DFT results

Cr-Pt compound CrPt2 (Cmcm) | SevenNet-0 (machine-learned potential) | lowest zone-centre optic mode frequency (negative when imaginary): 70.54 cm-1
rhenium iron cobalt germanide ReFeCoGe (F-43m) | DFT (PBEsol) | lowest zone-centre optic mode frequency (negative when imaginary): 155.4 cm-1
MgNiO2 (P4/mmm) | TM (remark: doubtful: it includes the strain energy of another functional's geometry) | formation energy per atom: -1.8 eV per atom
CdSiBr6 (R-3) | WC | calculated band gap: 1.0 eV
Ti-Mo compound TiMo3 (Fm-3m), +2% biaxial strain in the (111) plane | DFT (PBEsol) | average DOS within approximately ±0.2 eV of the Fermi level: 0.791 states/eV per atom | ⟨v_F⟩: 5.645 10⁵ m/s | strain energy E_s: 10.45 meV/atom | mean biaxial stress (tension positive): 5.864 GPa
vanadium molybdenum germanide V2MoGe2 (P4/mbm), +2% biaxial strain in the (110) plane | HSEsol | cell volume per atom: 14 Å³/atom
Sr-In-Al compound Sr4In3Al (Pmm2), +2.4% shear strain between [100] and [001] | MACE-MPA-0 (machine-learned potential) | strain energy E_s: 0.637 meV/atom | shearing stress: 0.245 GPa
Sn2SiSe3S (Cm), Cm order with 33% unlike pairs | DFT (PBEsol) | cell volume per atom: 28 Å³/atom
Nb3WSi2C6 (P3m1) | HSE06 hybrid DFT | calculated band gap: 0.0 eV
Ru-Ni compound RuNi3 (Pm-3m) | RPA@r2SCAN | formation energy per atom: 0.2 eV per atom
Ba-Ir-Tl compound BaIr2Tl5 (Immm) | DFT-LDA | average DOS within approximately ±0.2 eV of the Fermi level: 0.499 states/eV per atom
AuSbAs (P213) | DFT (PBEsol) (remark: without LO-TO splitting) | highest Γ-point phonon frequency: 192 cm-1
ReSSe (R3m) | optB88-vdW | cell volume per atom: 19 Å³/atom
hcp Cu (P63/mmc) | HSE06 hybrid DFT | average DOS within approximately ±0.2 eV of the Fermi level: 0.237 states/eV per atom | ⟨v_F⟩: 13.52 10⁵ m/s
Li3AcBi2 (P-3m1) | SevenNet-l3i5 (machine-learned potential) (remark: without LO-TO splitting) | highest Γ-point phonon frequency: 336 cm-1
YGa3N4 (Pmm2) | r2SCAN meta-GGA | crystal density: 5.697 g/cc | average nearest-neighbor distance ⟨d_NN⟩: 1.992 Å | cell parameter a: 3.317 Å | lattice parameter b: 6.793 Å | unit-cell parameter c: 4.580 Å | mean distance d_avg of the 4 nearest atoms from the Y site: 2.219 Å